Calculated properties

When an ordered monolayer of the aminosilane C12H29NSi (O-H* + R-SiMe2(NMe2) → O-SiMe2R* + HNMe2, R = octyl) on hydroxylated α-phase Al2O3 (1-102) bearing 4.1/nm² terminal OH and 4.1/nm² bridging OH (1-molecule cell, 2.05 molecules/nm²) is calculated with optB88-vdW on rev-vdW-DF2 geometries (remark: this kind of calculation missed its lab check; such changes were mostly too negative), the change in work function on coating (the step in the vacuum level, with no band bending) is 0.20 eV.
We ran rev-vdW-DF2 on an ordered monolayer of the alkene C14H28 (Si-H* + R-CH=CH2 → Si-CH2CH2R*, R = dodecyl) on Si(110) with a full monolayer of atomic H in atop positions (2-molecule cell, 3.19 molecules/nm²) (remark: this kind of calculation missed its lab check; such changes were mostly too negative) and found that its change in work function on coating (the step in the vacuum level, with no band bending) is -0.53 eV.
When an ordered monolayer of the thiol C11H22S (R-SH → RS* + ½ H2, R = undec-10-enyl) on (111) face of bare iridium (1-molecule cell, 5.24 molecules/nm²) is calculated with optB88-vdW on rev-vdW-DF2 geometries (remark: this kind of calculation missed its lab check; such changes were mostly too negative; noisy by about 0.05 eV), the change in work function on coating is -1.89 eV.
When an ordered monolayer of the phosphonic acid C4H11O3P (R-PO(OH)2 → RPO3* + H2, R = butyl) on (110) face of bare tantalum (2-molecule cell, 5.21 molecules/nm²) is calculated with optB88-vdW on rev-vdW-DF2 geometries (remark: this kind of calculation missed its lab check; such changes were mostly too negative; noisy by about 0.05 eV), the change in work function on coating is -2.87 eV.